Simulation summary

vdW-DF2 run on AlMeCl2 adsorbed on bare RuAl(110), coverage 1.00 per nm², reacted: split into AlCH3Cl (on Ru) and Cl (on Al and Ru), 1 Al-Cl bond opened (remark: the same calculation in r2SCAN+rVV10 missed its lab check; counts from the monomer, though the vapour can be largely dimers; other products may be lower) finished: reactive adsorption energy E_ads vs. gas-phase adsorbate (more negative = stronger binding) = -1.27 eV
one-shot HSE06 on r²SCAN+rVV10 orbitals and geometries run on unsupported (110) thin film of polar orthorhombic HfO2 (space group Pmn21) with a thickness of 5 metal-atom layers, hkl for a 3.4 × 5.1 × 3.8 Å cell, ε_biax = -3%, bare (remark: not checked against measurements; the k-mesh can miss a band edge) finished: ionization energy averaged over both surfaces = 8.00 eV, EA (average of both surfaces) = 2.32 eV, calculated bandgap (counting any surface states) = 5.68 eV
B2GP-PLYP-D3(BJ)//ωB97X-D3(BJ) run on gas-phase dissociation GeMe3(StBu) → GeMe3 + StBu (remark: not checked against measurements) finished: BDE(0 K) = 3.42 eV
r²SCAN run on amorphous In-Ga-Zn oxide (In:Ga:Zn = 1:3:2), Ga atom (with a share of the trapped electrons; neighbours O at 1.83, 1.97 and 2.02 Å; nearest metal In at 2.64 Å; 2.2 Å from the defect) at an O vacancy holding one H (charge -1; as H on metal; the missing O was bonded to 1 In and 3 Ga; nearest metals Ga at 1.8 Å, Ga at 2.2 Å, In at 2.2 Å, Ga at 2.4 Å and Ga at 3.0 Å) (remark: such values missed their lab check; a learned potential made the glass; metals trap two of the electrons, and in HSE06 such forms are almost never as stable as charge +1; includes a lasting rearrangement of the glass) finished: C_Q(⁷¹Ga) = -31.5 MHz, asymmetry ηQ of the quadrupole coupling tensor = 0.37
r²SCAN+rVV10 run on α-AlF3(01-12) with one added AlF3 unit, reaction Al* + 3 F* + 3 H(Me2amd)(g) → Al(Me2amd)3(g) + 3 HF(g) (Me2amd = N,N'-dimethylacetamidinate) at the added Al atom (originally bonded to 5 F), 1.92 nm² cell (remark: this method missed its lab check on which materials etch) finished: overall ΔE per removed atom = 4.45 eV
B2GP-PLYP-D3(BJ)//ωB97X-D3(BJ) run on removal of one fluorine atom from an isolated RhOF2 molecule to leave RhOF (remark: not checked against measurements) finished: BDE(0 K) = 3.50 eV
PBEsol with spin–orbit coupling + Landauer transport run on the Σ25 (710)[001] symmetric tilt grain boundary in fcc Ir (remark: the same calculation in r2SCAN missed its lab check) finished: area-normalized resistance = 0.461 fΩ m², average reflection probability R = 47.1 %, areal Landauer conductance = 1.021 ×10¹⁵ S/m²
r²SCAN on HSE06 geometries run on rutile GeO2, N-on-O substitution, charge +2, spin 1/2, about C1 symmetry, nucleus: Ge with 5 O at 1.83 to 1.91 Å and 1 N at 2.04 Å, 2.04 Å from the atom with the most spin (remark: this charge is never the stable one) finished: ⁷³Ge quadrupolar coupling constant = 13.4 MHz, net spin within the atom's Voronoi cell = -0.005 electrons
r²SCAN+rVV10//rev-vdW-DF2 run on the reaction chain-C6* → CCCC* + C2* on Mo(321), chain-C6: a chain of bare carbon atoms (remark: not checked against measurements) finished: reaction energy for separately adsorbed reactants and products = -0.70 eV
PBEsol run on an SnS-type monolayer of SnSe, at +1% biaxial strain, uniform polarization reversal at fixed lattice (remark: not checked against measurements) finished: activation barrier for polarization switching = 0.32 meV per 4-atom cell
transition-state theory on HSE06-D3(BJ)//r²SCAN+rVV10 run on Ge(100)-(2×1) with two H per dimer, one on each dimer atom, reaction Ge-H* + SnCl4 → Ge-Cl* + SnHCl3, 1.28 nm² periodic slab, gas held at 10 Pa (remark: r2SCAN+rVV10 missed its lab check on sticking probabilities) finished: Ea(from adsorbed state, 250 °C) in the Arrhenius rate law = 0.89 eV, log10 of the rate constant from the adsorbed state in s⁻¹ at 250 °C = 3.7, log10 of the rate constant of the reverse reaction in s⁻¹ at 250 °C = 3.9, log10 of the reaction probability per surface collision at 250 °C = -7.2
HSE06-D3(BJ)//r²SCAN+rVV10 run on Br-terminated Si(111) (one Br per surface Si atom), etch step (*Si)3SiBr + H2O(g) → (*Si)2SiBr(OH) + *SiH (H2O breaking the Si-Si back bond), 1.15 nm² surface cell (remark: not checked against measurements) finished: E_ads of the reactant (negative if bound) = -0.07 eV, energy of reaction (infinitely separated reactants to product) = 0.85 eV
HSE06 ΔSCF on r²SCAN geometries run on amorphous InGaZnO4 of low density (5.24 g/cm³), In atom (neighbours O at 2.08, 2.09, 2.16 and 2.16 Å; H at 1.87 Å; nearest metal Ga at 3.17 Å; 1.87 Å from the defect) at an O vacancy holding one H (charge +1; as H on metal; the missing O was bonded to 2 In and 1 Ga; nearest metals In at 2.0 Å, Ga at 2.0 Å, In at 2.1 Å, Ga at 3.0 Å and In at 3.5 Å) (remark: not checked against measurements; a learned potential made the glass; without the cell's charged background, about 0.2 eV higher per unit of positive charge) finished: In 3d core-level binding energy shift relative to the In average in the defect-free film = 0.14 eV
r²SCAN+rVV10 run on single Al atom adsorbed on Co(0001), without surface reaction (remark: this method missed its lab check) finished: −E_ads, relative to the free atom (positive for stable adsorption) = 3.92 eV
r²SCAN on r²SCAN+rVV10 geometries run on clean α-Al2O3(0001) surface, surface O atom (bonded to 2 Al, and to C of the adsorbate; 0.3 Å above the adsorbate-free surface's top heavy atom) beside intact adsorbed hexafluoroacetylacetone (enol), surface concentration Γ = 0.73 nm⁻² (remark: at best metastable, as a reacted form is lower; a bond of the surface opens) finished: net Bader charge of the oxygen atom in the ground state = -1.36 e, QTAIM charge of O in the presence of the core hole, including the hole's charge = -0.81 e
r²SCAN+rVV10 run on 2 Cu atoms clustered on an α-cristobalite SiO2(101) surface having 4.9 single surface hydroxyls (one OH per Si) per nm², without surface reaction (remark: this method missed its lab check; may include a change of the surface itself) finished: energy of the heaped or upright form less the flat-lying form = -0.02 eV
r²SCAN + a Boltzmann size-effect model run on WAlB MAB phase, (111) surface orientation, [10-1] transport direction, no grain boundaries, purely diffuse surface scattering (remark: not checked against measurements; its bulk resistivity comes from a calculation that missed its lab check) finished: resistivity at 295 K for a film thickness of 5 nm = 32.5 μΩ·cm, resistivity at 295 K for a film thickness of 10 nm = 24.8 μΩ·cm, resistivity at 295 K for a film thickness of 20 nm = 20.4 μΩ·cm
RPBE//rev-vdW-DF2 run on triclinic RuP4 (remark: not checked against measurements) finished: ΔGf(200 °C) in the harmonic approximation, relative to solid Ru and black P = -0.426 eV per atom, ΔGf(300 °C) in the harmonic approximation, relative to solid Ru and black P = -0.420 eV per atom, ΔGf(400 °C) in the harmonic approximation, relative to solid Ru and black P = -0.414 eV per atom
harmonic transition-state theory on r²SCAN+rVV10//rev-vdW-DF2 run on the reaction BH2F* → BH2* + F* on W(110) (remark: the same calculation in rev-vdW-DF2 missed its lab check on barriers) finished: log10(kf/s⁻¹) at 200 °C = 7.5, log10(kf/s⁻¹) at 300 °C = 8.4, log10(kf/s⁻¹) at 400 °C = 9.0, base-10 logarithm of the per-site reverse rate constant in s⁻¹ at 300 °C and unit coverages = 4.7, log10 γ at 300 °C, γ = reaction probability per gas-surface collision = 0.0
ωB97M-V//ωB97X-D3(BJ) run on the gas-phase dissociation Rh(CO)(PF3)⁻ → Rh(CO) + PF3⁻ (remark: not checked against measurements) finished: dissociation energy at 0 K = 3.81 eV
PBEsol run on Sc at the (10-11)[1-210] symmetric tilt grain boundary in hcp Ru, one solute atom per 0.66 nm² (remark: only its sign in r2SCAN was checked against measurements) finished: effect of solute on work of separation, per solute atom, Rice-Wang (positive = cohesion-enhancing, negative = embrittling), ground-state solute site on either fracture surface = -1.37 eV
r²SCAN run on amorphous 1:1:4 indium-gallium-zinc oxide, Ga atom (bonded to 4 O; 3.51 Å from the defect) at interstitial H (charge +1; as a hydroxyl; nearest metals Zn at 2.3 Å, Ga at 2.4 Å, Ga at 2.7 Å, Zn at 2.8 Å and Zn at 3.2 Å) (remark: not checked against measurements; a learned potential made the glass; includes a lasting rearrangement of the glass; without the cell's charged background, about 0.2 eV higher per unit of positive charge; with the core hole its sign may differ) finished: Ga 1s XPS binding energy shift (initial-state approximation) referenced to the mean of all Ga sites in the defect-free film = -0.12 eV, initial-state chemical shift of the Ga 1s XPS binding energy from the same atom's defect-free value = 0.15 eV
rev-vdW-DF2 run on MoOBr2 on Mo/N-terminated β-Mo2N(001) (remark: this method missed its lab check on binding energies; some starts fell apart, so it may be short-lived) finished: harmonic-oscillator adsorption free energy at 10 Pa, 200 °C = -3.36 eV, harmonic-oscillator adsorption free energy at 10 Pa, 300 °C = -3.05 eV, harmonic-oscillator adsorption free energy at 10 Pa, 400 °C = -2.75 eV
ωB97M-V//PBE0-D3(BJ) run on the gas-phase reaction Zr(OMe)4(NMe3) → Zr(OMe)4 + NMe3 (remark: not checked against measurements) finished: BDE at 298 K = 71.8 kJ/mol, free energy change ΔG for the reaction at 298 K, 1 bar = 30 kJ/mol, free energy change ΔG for the reaction at 500 K, 1 bar = 1 kJ/mol, free energy change ΔG for the reaction at 700 K, 1 bar = -27 kJ/mol
r²SCAN with HSE06 band edges run on monoclinic ordered Ga0.125Al0.875N (space group #8), Fe interstitial, ordered alloy (remark: a lower state may be missing) finished: 0–0 transition energy for hole capture starting from charge state 0 = 3.60 eV, Franck–Condon relaxation energy on hole trapping by the 0 charge state = 1.14 eV, full width at half maximum of the emission band at 300 K for hole capture at charge 0 = 0.68 eV
ωB97M-V//PBE0-D3(BJ) run on gas-phase reaction Mo((CH3)3CN)2Cl2 → Mo((CH3)3CN)(NH)Cl2 + CH3C(CH2)CH3 (remark: not checked against measurements) finished: molar reaction enthalpy at 298 K = 100.6 kJ/mol
PBEsol run on rutile TiO2 supercell (16 formula units) with 1 Te substituting for Ti, stress-free, space group Cm, the ideal rutile cell's axes a ≤ b (remark: not checked against measurements; functionals disagree on how polar it is; the cell is polar, so this may be a frozen ferroelectric's response; undoped rutile TiO2 comes out much too soft; includes local shifts around the defects) finished: ionic polarization P_ion (nominal charges) = 9.0 μC/cm2
LDA on r²SCAN+rVV10 geometries run on a free-standing (110) film of 8 cation layers cut from monoclinic (P21/c) ZrO2, at -1.5% biaxial strain, bare (remark: not checked against measurements) finished: surface energy σ (mean of both faces, relative to the equally strained crystal) = 1.63 J/m2, energy with respect to strain-free monoclinic bulk (P21/c) = 470.9 meV per cation, bulk energy difference ΔE (equally strained parent crystal minus unstrained monoclinic P21/c) = -3.5 meV per cation, magnitude of the vacuum potential step across the slab = 0.00 eV
CCSD(T)//ωB97X-D3(BJ) run on gas-phase ligand-exchange reaction MoO2F2 + AlCl3 → MoO2ClF + AlCl2F (remark: not checked against measurements) finished: ΔH of reaction at 298 K = -33.6 kJ/mol
DD-r²SCAN run on HfSiO4 (space group I41/amd), Mn on Hf's site, in its lowest form at each charge (remark: the supercell may bias an open shell's anisotropy; not checked against measurements) finished: dΔE_f/dε for (001) in-plane biaxial strain (positive in tension), q = -1, εF = 0 at the VBM = 188 meV/%, lowest slope of formation energy vs. tensile strain among defect orientations, uniaxial stress along [100], charge -1, Fermi level at the valence band maximum = 69 meV/%, upper limit over orientations of the formation energy vs. tensile strain slope, uniaxial stress along [100], charge -1, Fermi energy at the valence band edge = 109 meV/%
PBE0-D3(BJ) run on gas-phase reaction Ca(dmap)2 → Ca(dmap) + dmap, dmap: 1-dimethylamino-2-propoxo finished: d_reactant(Ca-O), leaving ligand = 2.128 Å, d_reactant(Ca-N), leaving ligand = 2.514 Å, total Wiberg-Mayer bond order to the leaving ligand = 0.38, sum of Bader atomic charges over the leaving ligand in the reactant = -0.80 e, De to unrelaxed fragments = 477 kJ/mol
HSE06 on r²SCAN+rVV10 geometries run on antipolar orthorhombic (Pbca) HfO2 with Ce on 6.25% of the cation sites, clamped to the polar phase's (111) plane at -1% biaxial strain, in its own lowest orientation, one quasi-random Hf30Ce2O64 cell (remark: not checked against measurements) finished: calculated bandgap (counting any defect levels) = 4.22 eV